Task: estimate the PBEsol on HSE06 geometries result for a Ga–N defect pair (GaZr–NO) in m-zirconia (charge +3, spin 1/2, on the O site with 3 Zr at a mean 2.09 Å, about C1 symmetry, nucleus: Zr with 7 O at 2.03 to 2.43 Å, 3.44 Å from the atom with the most spin) (remark: the isotropic part is numerically unsure by about 3 MHz; the isotropic part lacks core polarization).
Answer: isotropic ⁹¹Zr HFCC -4.64 MHz